DFT results

orthorhombic lead zirconate (PbZrO3) [Amm2], (100) facet, terminated by a half layer of PbO over ZrO2, from the bulk band edges by HSE06 => ionization potential 6.2 eV
SrP2 [P21/c], neutral Sr vacancy, site 2a at 0 0 0, Sr-rich by r2SCAN => defect formation energy 4.1 eV
Ni3Sn-type Ni3In, (10-11) facet, terminated by 2 Ni over NiIn by r2SCAN => surface energy 1.8 J/m²
PtGeSeS2 [C2/m], (001) surface, ending in S over Ge, from the bulk band edges by r2SCAN+rVV10 => ionization potential 5.8 eV
triclinic calcium metagermanate (CaGeO3) [P-1], interstitial O by r2SCAN with HSE06 band edges => unpaired electrons (charge +1) 1, unpaired electrons (charge 0) 0.00, unpaired electrons (charge -2) 0.00
monoclinic O47 W17 [P2/m], (100) facet, terminated by O over O, W and O by r2SCAN => work function 6.1 eV
α-quartz SiO2 [P3221], Mg on Si's site next to Zr on Si's site by HSE06 (remark: Mg_Si–Zr_Si(0) has rearranged away from the named sites; the host may rearrange around Mg_Si–Zr_Si(0); the host may rearrange around Mg_Si(0)) => binding energy (positive if they attract) (Mg_Si(0) + Zr_Si(0) → Mg_Si–Zr_Si(0)) 2.06 eV
Zn4V2O9 [P21], F on O's site, site 2a at 0.01 0.18 0.08, in the growth that favours it most by r2SCAN with HSE06 band edges => formation energy with Fermi level at valence band top (charge +1) -2.13 eV, formation energy with Fermi level at valence band top (charge 0) 0.79 eV
Mg4Te3S [Pmn21], (010) surface, ending in Mg over Te by r2SCAN+rVV10 => surface energy 0.5 J/m²
CaZnGe [P-6m2], (10-10) surface, ending in 3 Ca over ZnGe2 and, on the other side, ending in Zn2Ge over ZnGe2 by r2SCAN => mean surface energy 1.21 J/m², mean tensile surface stress averaged over directions 1.4 N/m
Ba4YSbO8 [Cmmm], (010) surface, ending in O over Ba2O by r2SCAN => surface energy 0.6 J/m²
orthorhombic Al1 In1 N2 [Pna2_1] by r2SCAN => energy above hull 14 meV/atom, cohesive energy 4.74 eV/atom, density 5.54 g/cm³
Ge3Si13 [P1], As on Ge's site, site 1a at 0.87 0.55 0.73, in the growth that favours it most by r2SCAN with HSE06 band edges (remark: further charges may be stable) => formation energy with Fermi level in mid gap 0.38 eV
2H-molybdenum diselenide, neutral missing Mo atom, Mo-rich conditions by r2SCAN+rVV10 => unrelaxed formation energy 6.21 eV, change of net moment 4 μB
Sr2Au3Si [Pmm2], (001) surface, ending in half a plane of Sr over Au by r2SCAN => mean surface energy 0.93 J/m², mean tensile surface stress averaged over directions 0.4 N/m
orthorhombic Ba3 La1 Te4 [Cmmm], (010) facet, terminated by Te over 2 Ba and, on the other side, terminated by BaLaTe2 over Te by r2SCAN+rVV10 => mean surface energy 0.44 J/m², mean tensile surface stress averaged over directions 0.5 N/m
hexagonal Y2O2S [P-3m1], Cl on O's site, in the growth that favours it most by r2SCAN with HSE06 band edges => formation energy with Fermi level at valence band top (charge +1) -1.17 eV, formation energy with Fermi level at valence band top (charge -1) 6.49 eV
cubic As1 Ca3 Cl3 [Pm-3m], interstitial Cl, at the allowed chemical potentials that minimize its formation energy by r2SCAN+rVV10 with HSE06 band edges (remark: further charges may be stable) => formation energy with Fermi level in mid gap 0.92 eV
wurtzite ZnO [P63mc], Si on Zn's site next to a vacancy of O by HSE06 => net spin moment (charge +2) 0 μB
cubic dizirconium carbide, (100) facet, terminated by Zr2C over Zr2C by r2SCAN => tensile surface stress averaged over directions 1.9 N/m
sulvanite-type copper vanadium selenide, (111) facet, terminated by 3 Cu over Se, from the bulk band edges by r2SCAN => electron affinity 4.8 eV
monoclinic Cu2 Ga2 S3 Te1 [C2], Mg substituting for Cu by r2SCAN with HSE06 band edges (remark: further charges may be stable) => transition level above valence band (+1/-1) 1.69 eV, transition level below conduction band (+1/-1) 0.08 eV
chalcopyrite MgSiAs2 [I-42d], interstitial H by r2SCAN with HSE06 band edges => transition level above valence band (+1/-1) 1.05 eV, transition level below conduction band (+1/-1) 0.75 eV
tetragonal As1 Be1 Li1 [P4/nmm], (100) facet, terminated by As1 Be1 Li1 over As1 Be1 Li1, from the bulk band edges by HSE06 => ionization potential 4.6 eV